Calculated properties

1. adsorbate-free Mo(110), P atom (bonded to 3 O and C) of intact adsorbed BuPO3H2, surface coverage 0.65 nm⁻²: PBEsol ΔSCF on r2SCAN+rVV10 geometries (remark: not checked against measurements) core-level P 2p3/2 binding-energy shift (relative to P bonded to 3 O and C in gaseous BuPO3H2, after adding the adsorbate-free surface's work function) -0.20 eV
2. In-Ga-Zn oxide (amorphous, 2:1:2 metal atomic ratio), O atom (bonded to 1 In and 2 Zn; to 1 In and 3 Zn without the defect; 1.89 Å from the defect) at an O vacancy (charge +2; the missing O was bonded to 3 In and 1 Zn; nearest metals Zn at 2.0 Å, In at 2.2 Å, In at 2.6 Å, Zn at 2.8 Å and In at 3.2 Å): LAK on r2SCAN geometries (remark: such values missed their lab check; a learned potential made the glass) ¹⁷O quadrupolar coupling constant C_Q 4.51 MHz
3. tantalum hemicarbide (P-3m1), vacancy-assisted Cd migration, Ta-substitutional, in a pair with V_Ta, rich limits at Δμ_i = 0 or zero vacancy formation energy, whichever is reached first, without other compounds: PBEsol on r2SCAN geometries (remark: the same calculation in r2SCAN missed its lab check; diffusion in real samples may be far faster) diffusion activation energy at the equilibrium vacancy concentration under Ta-rich conditions 8.50 eV, diffusion activation energy at the equilibrium vacancy concentration under C-rich conditions 7.50 eV
4. homogeneous gas-phase protolytic reaction between WCl2I3 and HI producing WClI4 and HCl: ωB97M-V//ωB97X-D3(BJ) (remark: this method missed its lab check on transition metals' reaction enthalpies; strong spin-orbit coupling is left out) H(products) − H(reactants) at 298 K 6.2 kJ/mol, ΔG_rxn (100 °C, 1 bar) 9.8 kJ/mol, ΔG_rxn (200 °C, 1 bar) 11.1 kJ/mol, ΔG_rxn (300 °C, 1 bar) 12.4 kJ/mol, ΔG_rxn (400 °C, 1 bar) 13.7 kJ/mol
5. a-Si3N4 with 4.3 NH2/nm² and 4.3 NH/nm², etch step (*N)3SiF + HCl(g) → (*N)2SiClF + *NH (HCl breaking the Si-N back bond), site: Si, initial bonds: F 1.61 Å, N 1.74 Å, N 1.74 Å, N 1.75 Å, bond broken: 1.74 Å, cell area: 1.16 nm²: r2SCAN+rVV10 (remark: a proton is already shared or passed in the adsorbed state; one patch of a glass that a learned potential made; one site of one small amorphous model; the saddle covers only a later part of the step; the surface is metastable, as it has a lower form) zero-point energy correction to the barrier relative to the adsorbed reactant -0.02 eV
6. cubic aluminum arsenide, interstitial Ga, minimum-energy geometry along the jump path: r2SCAN (remark: not checked against measurements) relaxation volume in charge state +1 with the Fermi level at the valence band maximum 15.4 Å3, trace of the relaxation volume tensor for q = +1, E_F at the CBM 12.2 Å3
7. 2H-aluminum nitride, K replacing Al, charge +1, spin 3/2, about C3v symmetry, nucleus: N with 4 Al at 1.90 to 1.97 Å and 1 K at 2.92 Å, 3.19 Å from the atom with the most spin: HSE06 (remark: a state with opposed spins is lower; the ground state is unsure) ¹⁴N Fermi contact hyperfine constant 0.80 MHz, nitrogen-14 anisotropic hyperfine parameter (A∥ − a)/2 0.15 MHz, ¹⁴N NQCC 0.24 MHz, EFG asymmetry (V_xx − V_yy)/V_zz 0.00, Voronoi spin population of the atom 0.022 electrons, local s-channel spin population (PAW-sphere projection) 0.001 electrons
8. rutile GeO2 (P42/mnm), interstitial Ti, with the pure elements as reservoirs: r2SCAN with HSE06 band edges (remark: a lower state may be missing; an unsure finite-size correction; not checked against measurements) ΔH_f (E_F = E_VBM + E_g/2) -1.62 eV, favoured charge state with the Fermi energy at the middle of the band gap 4 e
9. ZB indium phosphide, antisite In on the P sublattice, total magnetization (μB): 3 for q = +1, 2 for q = 0: HISS (remark: such values missed their lab check) vertical emission energy for radiative electron capture at charge state +1 0.60 eV, vertical optical ionization energy, electron to the conduction band, initial charge state 0 1.17 eV, vertical photoluminescence energy for hole capture at charge 0 0.56 eV, E_opt (vertical), hole photoionization to the valence band from charge +1 1.13 eV
10. wurtzite GaN (P63mc), Be on Ga's site next to Mg on Ga's site, net spin 1 μB at charge +1 and 0 μB at charge 0: HISS + one-dimensional multiphonon theory with HSE06 coupling (remark: one charge is never the lowest (negative U); the spin is unsure; such values missed their lab check badly, and real capture can be far faster) direct non-radiative multiphonon capture cross-section for holes at 300 K, defect initially in charge state 0 1.6e-15 cm²
11. hexagonal lanthanum oxide, Pt replacing La: DD-RSH-CAM (remark: spin-orbit coupling matters here, and is left out; less sure for a partly filled d or f shell; r2SCAN misplaces the host's 4f levels; the host's gap may be too wide) (+1/-1) CTL above the VBM 2.30 eV, (+1/-1) CTL below the CBM 3.93 eV, (-1/-3) CTL above the VBM 4.03 eV, (-1/-3) CTL below the CBM 2.21 eV
12. a regular Ge-Ge bond with added F near the interface of nitrided GeO2 on Ge(001), 1.1 Å into the Ge from interface 2: HSE06 (remark: one site in one model; not checked against measurements) fluorine binding energy at ε_F = ε_VBM(Ge), taking interstitial F at a depth of 7.0 Å in Ge as the reference (positive when binding is favourable) 0.85 eV, E_b (relative to F_i at 7.0 Å depth in Ge, E_F = E_V + E_g/2 of Ge, positive if bound) 0.52 eV
13. amorphous In-Ga-Zn oxide (In:Ga:Zn = 1:4:1), O atom (bonded to 2 Ga and 1 Zn; 2.59 Å from the defect) at an O vacancy (charge 0; the missing O was bonded to 3 Ga and 1 Zn; nearest metals Ga at 1.4 Å, Ga at 1.8 Å, Ga at 2.4 Å, Zn at 2.5 Å and Ga at 3.7 Å): HSE06 on r2SCAN geometries (remark: such values missed their lab check; a learned potential made the glass) ¹⁷O quadrupolar coupling constant C_Q 6.08 MHz
14. amorphous InGaZnO4, Zn atom (neighbours O at 1.95, 1.96, 2.04 and 2.10 Å; nearest metal Zn at 2.89 Å; 2.23 Å from the defect) at an O vacancy (charge +2; the missing O was bonded to 1 In, 1 Ga and 2 Zn; nearest metals Zn at 2.2 Å, Zn at 2.4 Å, Ga at 2.5 Å, In at 2.6 Å and Ga at 3.5 Å): r2SCAN (remark: such values missed their lab check; a learned potential made the glass) ⁶⁷Zn NQCC (C_Q) 29.2 MHz, electric-field-gradient (EFG) asymmetry η 0.78
15. titanium cluster (n = 2) on a bare RuAl(110) substrate, energetically best arrangement flat on the substrate: PBEsol minimum intra-cluster Ti-Ti bond length 3.39 angstrom, d_min(Ru_surf) 2.16 angstrom, overall charge state of the cluster from Bader charge analysis 1.59 e, sum of the Hirshfeld spin moments of the cluster atoms 0.0 μB, cluster adhesion energy referenced to the unrelaxed gas-phase cluster in its supported shape (positive means bound) 11.50 eV
16. Zr_Ti at the (113) twin boundary in C54 TiSi2, substituted atom: Ti, distance to boundary plane: 2.0 Å, area per solute: 0.72 nm², axis convention: a < b < c: r2SCAN (remark: not checked against measurements) energy change on moving the solute from a substitutional site in bulk TiSi2 to the segregation site -0.07 eV
17. Ru(OH)4(H2O)2 + C2H8O7P2 = Ru(C2H5O7P2)(OH)(H2O)2 + 3 H2O (aqueous), ligand, in any protonation state: 1-hydroxyethane-1,1-diphosphonate: r2SCAN-D4/SMD//B3LYP-D4 with 12 explicit outer waters (remark: not checked against measurements, and ωB97M-V/SMD's mean absolute error on binding constants is 2.5 log units) log K_eq at 25 °C 8.0
18. SiO2(101) (α-cristobalite, 4.9 single silanols/nm²), reaction O-SiHMe2* + H2O → O-SiMe2(OH)* + H2 (co-reactant's ligand exchange; following O-H* + SiH2Me2 → O-SiHMe2* + H2; the grafted Si is bonded to one O of the surface), cell area 1.63 nm²: r2SCAN+rVV10 top of the slab's occupied states referenced to vacuum after the step once any gaseous product has left -7.53 eV, lowest unoccupied orbital energy of the slab on the vacuum scale after the step, once any gaseous product has left -1.38 eV, μ_after − μ_before for the surface in this step (per cell, outward component, without any gaseous product) 0.04 e Å
19. InAlP2 (P-4m2) at a substitutional Si doping level of 1.4×10²¹/cm³ (12.5% of Al positions), ordered alloy, neutral dopants in a periodic supercell, undoped r2SCAN lattice parameters, without SOC: TASK on r2SCAN geometries (remark: not checked against measurements) host-core-aligned shift of the valence band maximum (VBM) with doping -0.054 eV, unfolded weight at the valence band edge E_v 99 %, Si share of the VB edge 0.6 %, conduction-band shift ΔE_c relative to the undoped crystal, aligned at the host cores -0.150 eV, conduction-band-edge spectral weight after doping 95 %, CBM weight on Si 6.3 %
20. gaseous PhCHO, name: benzaldehyde: G0W0@ωB97X-D3(BJ)//ωB97X-D3(BJ) binding energy of the occupied level numbered 7 from the HOMO, degenerate sets counted once 15.2 eV, binding energy of the occupied level numbered 8 from the HOMO, degenerate sets counted once 15.9 eV, binding energy of the occupied level numbered 9 from the HOMO, degenerate sets counted once 16.5 eV, binding energy of the occupied level numbered 10 from the HOMO, degenerate sets counted once 17.7 eV, binding energy of the occupied level numbered 11 from the HOMO, degenerate sets counted once 19.1 eV
21. adsorbate-free Al(111), B atom (in BH2; bonded to 2 H, and to 3 Al of the surface) of the adsorbed product of the step BH3 → BH2* + H*, surface coverage 0.91 nm⁻²: PBEsol ΔSCF on r2SCAN+rVV10 geometries (remark: not checked against measurements; the product may have lower forms) B 1s BE shift from B with 3 bonded H neighbors in BH3 vapor (WF of the adsorbate-free surface added) -6.28 eV
22. tellurantimony (antimony telluride), K replacing Sb: HSE06 (remark: a further charge may be stable; this method missed its lab check) max. stable charge state q 0.00 e, lowest stable charge state -2 e
23. bare Ru(0001), C atom (bonded to 3 H and Al) of intact adsorbed AlMeCl2, coverage 0.99 per nm²: RPBE ΔSCF on r2SCAN+rVV10 geometries (remark: its lab check passed, but had no case like this; at best metastable, as a reacted form is lower) C 1s core-level binding energy relative to E_F (calibrated against one experimental peak) 282.97 eV
24. slab model of the monoclinic Hf0.5Zr0.5O2 (-111) surface (P21/c, free-standing, 6 cation layers), Hf and Zr in alternate planes, with 2 H2O taken up on each face, doped with 1 Ge for Hf per 44 Å² cell, dopants in the outermost cation layer at the face with the higher vacuum level before doping: r2SCAN+rVV10 (remark: not checked against measurements; includes a lasting rearrangement of the host; sensitive to the arrangement of H) mean change on doping in the bond vectors of cation layer 1, counted from the face with the higher vacuum level before doping 0.44 angstrom, mean change on doping in the bond vectors of cation layer 2, counted from the face with the higher vacuum level before doping 0.10 angstrom, mean change on doping in the bond vectors of cation layer 3, counted from the face with the higher vacuum level before doping 0.05 angstrom, mean change on doping in the bond vectors of cation layer 4, counted from the face with the higher vacuum level before doping 0.03 angstrom, mean change on doping in the bond vectors of cation layer 5, counted from the face with the higher vacuum level before doping 0.01 angstrom, mean change on doping in the bond vectors of cation layer 6, counted from the face with the higher vacuum level before doping 0.01 angstrom
25. a-InGaO (In:Ga = 1:1), In atom (bonded to 5 O; to 6 O without the defect; 1.98 Å from the defect) at an O vacancy (charge 0; the missing O was bonded to 3 In and 1 Ga; nearest metals In at 1.7 Å, In at 2.0 Å, In at 2.4 Å, Ga at 2.4 Å and Ga at 3.4 Å): r2SCAN (remark: not checked against measurements; a learned potential made the glass; with the core hole its sign may differ) In 1s BE shift (initial state only) vs. mean In BE of the defect-free film 0.20 eV, initial-state chemical shift of the In 1s XPS binding energy from the same atom's defect-free value 0.52 eV
26. a-InGaO (In:Ga = 1:2), Ga atom (bonded to 4 O and 1 H; to 5 O without the defect; 1.72 Å from the defect) at an O vacancy with one H 3.6 Å away (charge -1; as H on metal; the missing O was bonded to 1 In and 2 Ga; the metals nearest to the vacant site are In at 1.5 Å, Ga at 1.7 Å, In at 2.5 Å, Ga at 3.0 Å and Ga at 3.3 Å): HSE06 on r2SCAN geometries (remark: such values missed their lab check; a learned potential made the glass; metals trap two of the electrons, and in HSE06 such forms are almost never as stable as charge +1) ⁷¹Ga QCC (C_Q) 13.5 MHz
27. copper (Fm-3m), substitutional-interstitial Co-N pair (Co on the Cu site), 108 atoms in the defect-free supercell: r2SCAN (remark: not checked against measurements; the functionals find different magnetic states; a lower filling of the d orbitals may be missing; only an order of magnitude, with no vibrational entropy) equilibrium log₁₀[c_pair/(c_1 c_2)] in dilute solution at 100 °C (c_1 and c_2 for unpaired atoms, all concentrations per host atom) 6.2, equilibrium log₁₀[c_pair/(c_1 c_2)] in dilute solution at 400 °C (c_1 and c_2 for unpaired atoms, all concentrations per host atom) 3.8
28. monoclinic gallium oxide, complex formed by Ge replacing Ga and Mg replacing Ga, charge +1, spin 1/2, on the Ga site with 4 O at a mean 1.84 Å and the Ga site with 6 O at a mean 2.00 Å, about C1 symmetry, nucleus: O with 2 Ga at 1.90 Å and 1 Mg at 2.10 Å, with the most spin: HSE06 isotropic ¹⁷O hyperfine constant A_iso -75.2 MHz, anisotropic part b of the ¹⁷O hyperfine interaction (A∥ = a_iso + 2b) -91.9 MHz, quadrupolar coupling constant χ of oxygen-17 -7.13 MHz, EFG asymmetry (V_xx − V_yy)/V_zz 0.49, Voronoi spin population of the atom 0.577 electrons, local s-channel spin population (PAW-sphere projection) 0.013 electrons
29. In-Ga-Zn oxide (amorphous, 3:1:2 metal atomic ratio), In atom (with a share of the trapped electrons; neighbours O at 2.08, 2.09, 2.14 and 2.14 Å; H at 1.98 Å; nearest metal Zn at 3.11 Å; 1.98 Å from the defect) at an O vacancy with one H 3.3 Å away (charge -1; as H on metal; the missing O was bonded to 3 In and 1 Zn; the metals nearest to the vacant site are In at 1.7 Å, In at 2.1 Å, In at 2.5 Å, In at 2.7 Å and Zn at 3.7 Å): r2SCAN (remark: a learned potential made the glass; it may ionize in a larger cell; metals trap two of the electrons, and in HSE06 such forms are almost never as stable as charge +1) change in s-orbital occupation in the atomic sphere relative to the same atom in the defect-free structure 0.06
30. a-InZnO (In:Zn = 5:1), Zn atom (bonded to 4 O; 2.30 Å from the defect) at two interstitial H from a split H2 (charge 0; as one H on metal and a hydroxyl; the metals nearest to either H are In at 1.8 Å, Zn at 2.3 Å, Zn at 2.4 Å, In at 2.8 Å and In at 2.8 Å): LAK on r2SCAN geometries (remark: such values missed their lab check; a learned potential made the glass) ⁶⁷Zn NQCC (C_Q) 23.5 MHz
31. hydrolytic Si–N scission by the acid H3O⁺(aq) in a Si(NH2)2(OH)-NHSiH3 cluster representing silicon nitride, 1 further explicit water, etchant at 1 mol/L, associative path: PBE0-D3(BJ)/SMD//B3LYP-D4 (remark: this method missed its lab check; probably overstates the barrier, as another protonated group would leave first; with so few waters the barrier may be far off; ωB97M-V's Si-N barriers are far below those from measured etch rates) Gibbs energy of activation at 25 °C taken as the largest increase from the reactants or any preceding minimum 86.7 kJ/mol, per-bond log10 TST rate (rate in s⁻¹) for 1 M etchant at T = 25 °C -2.4
32. 2H-molybdenum disulfide (P6_3/mmc), complex formed by Ti replacing Mo and interstitial H, 2H polytype, at the measured lattice, charge -1, Cs symmetry, local vibrational mode: the 3rd highest of 3, a bend or wag of H across its bond to S: RPBE (remark: the structure may be metastable in r2SCAN) ω_harm 501 1/cm